Relaxed structures from a DFT study of these cases:
- the etch step (*GeF)(*Si)2SiF + F(g) → (*Si)2SiF2 + *GeF• (F• breaking the Si-Ge dimer bond, from the Si side) on Si0.5Ge0.5(100)-(2×1), with one F on each dimer atom
- the etch step F(g) → F (on the site's own Si), with the surface's Si-Si parted (the first reaction of F• near the Si-Ge dimer bond of (*GeF)(*Si)2SiF) on Si0.5Ge0.5(100)-(2×1), with one F on each dimer atom

They can include metastable forms and reference structures, such as a clean host or a free molecule. Learned potentials proposed many of the starting structures, and made any amorphous part.

A slab (F9Ge28H16Si28), relaxed in r2SCAN+rVV10 with the first 32 atoms held:
81
Lattice="11.0667 0 0 0 11.0667 0 0 0 25" pbc="T T F"
H 3.598 0.842 6.015
H 9.121 0.841 6.005
H 4.704 1.916 6.021
H 10.257 1.954 6.036
H 0.807 3.582 6.037
H 6.372 3.599 6.016
H 1.93 4.685 6.029
H 7.483 4.721 6.046
H 9.133 6.326 6.044
H 3.584 6.371 6
H 4.724 7.489 6.036
H 10.237 7.505 6.044
H 0.831 9.102 6.049
H 6.342 9.119 6.042
H 1.928 10.234 6.016
H 7.467 10.225 6.018
Ge 2.767 0 6.959
Ge 8.3 0 6.959
Si 0 2.767 6.959
Ge 5.533 2.767 6.959
Ge 2.767 5.533 6.959
Si 8.3 5.533 6.959
Si 0 8.3 6.959
Si 5.533 8.3 6.959
Si 1.383 1.383 8.343
Ge 6.917 1.383 8.343
Si 4.15 4.15 8.343
Ge 9.683 4.15 8.343
Si 1.383 6.917 8.343
Si 6.917 6.917 8.343
Ge 4.15 9.683 8.343
Ge 9.683 9.683 8.343
Si 2.732 2.806 9.668
Si 0.05 5.516 9.708
Ge 5.527 5.533 9.732
Ge 2.744 8.281 9.746
Si 8.266 8.302 9.682
Si 5.548 11.053 9.718
Ge 0.007 0.033 9.77
Ge 8.327 2.748 9.784
Ge 4.121 1.395 10.995
Ge 9.663 6.905 10.995
Si 1.369 4.115 11.117
Si 6.938 4.166 11.073
Si 1.392 9.682 11.094
Ge 6.917 9.668 11.147
Si 9.713 1.406 11.203
Ge 4.136 6.917 11.226
Ge 5.541 2.784 12.399
Si 8.314 5.527 12.383
Ge 11.041 8.299 12.431
Si 2.776 11.059 12.375
Ge 8.345 0.01 12.609
Si 0.03 2.774 12.56
Ge 2.704 5.469 12.633
Si 5.55 8.302 12.603
Si 1.427 1.299 13.816
Si 6.965 6.835 13.817
Si 4.148 9.776 13.809
Ge 6.872 1.435 13.942
Ge 9.76 4.316 13.871
Si 9.756 9.659 13.926
Ge 4.22 4.106 13.982
Ge 1.234 6.894 14.001
Si 5.033 0.444 15.137
Ge 3.27 2.159 15.109
Ge 7.845 3.393 15.116
Si 6.066 5.105 15.136
Ge 8.677 7.875 15.127
Ge 2.289 8.894 15.059
Si 0.501 10.61 15.096
Si 10.651 6.607 15.776
F 5.396 0.007 16.621
F 5.715 5.557 16.622
F 7.934 8.519 16.572
F 0.152 11.047 16.586
F 2.77 2.544 16.733
F 10.567 5.295 16.661
F 2.862 8.54 16.663
F 8.215 2.935 16.753
F 0.144 7.687 16.821

A slab (F9Ge28H16Si28, net moment 1 μB), relaxed in r2SCAN+rVV10 with the first 32 atoms held:
81
Lattice="11.0667 0 0 0 11.0667 0 0 0 25" pbc="T T F"
H 3.598 0.842 6.015
H 9.121 0.841 6.005
H 4.704 1.916 6.021
H 10.257 1.954 6.036
H 0.807 3.582 6.037
H 6.372 3.599 6.016
H 1.93 4.685 6.029
H 7.483 4.721 6.046
H 9.133 6.326 6.044
H 3.584 6.371 6
H 4.724 7.489 6.036
H 10.237 7.505 6.044
H 0.831 9.102 6.049
H 6.342 9.119 6.042
H 1.928 10.234 6.016
H 7.467 10.225 6.018
Ge 2.767 0 6.959
Ge 8.3 0 6.959
Si 0 2.767 6.959
Ge 5.533 2.767 6.959
Ge 2.767 5.533 6.959
Si 8.3 5.533 6.959
Si 0 8.3 6.959
Si 5.533 8.3 6.959
Si 1.383 1.383 8.343
Ge 6.917 1.383 8.343
Si 4.15 4.15 8.343
Ge 9.683 4.15 8.343
Si 1.383 6.917 8.343
Si 6.917 6.917 8.343
Ge 4.15 9.683 8.343
Ge 9.683 9.683 8.343
Si 2.734 2.792 9.673
Si 0.044 5.529 9.702
Ge 5.538 5.528 9.727
Ge 2.755 8.274 9.741
Si 8.275 8.293 9.685
Si 5.534 11.055 9.715
Ge 11.063 0.046 9.759
Ge 8.324 2.748 9.785
Ge 4.108 1.375 11.03
Ge 9.68 6.914 11.03
Si 1.374 4.133 11.089
Si 6.934 4.161 11.084
Si 1.396 9.698 11.055
Ge 6.904 9.661 11.12
Si 9.708 1.404 11.211
Ge 4.161 6.916 11.216
Ge 5.533 2.774 12.414
Si 8.287 5.544 12.392
Ge 0.016 8.361 12.428
Si 2.732 11.029 12.406
Si 0.038 2.795 12.519
Ge 2.73 5.466 12.586
Si 5.561 8.308 12.598
Ge 8.308 11.056 12.579
Si 1.422 1.35 13.79
Si 4.139 9.764 13.817
Ge 9.667 4.214 13.859
Si 6.955 6.847 13.851
Ge 1.296 6.929 13.93
Si 9.715 9.645 13.898
Ge 6.853 1.4 13.953
Ge 4.217 4.118 13.981
Si -0.001 0.044 15.122
Si 5.018 0.435 15.118
Ge 3.269 2.174 15.102
Ge 7.767 3.334 15.112
Si 6.053 5.102 15.146
Si 10.537 6.021 15.146
Ge 8.797 7.768 15.084
Ge 2.887 8.26 15.261
F 4.161 7.011 15.437
F 10.122 1.027 15.942
F 0.883 10.3 16.178
F 10.903 5.632 16.648
F 5.349 11.045 16.61
F 2.741 2.516 16.73
F 5.842 5.4 16.693
F 8.327 8.214 16.704
F 8.184 3.009 16.771
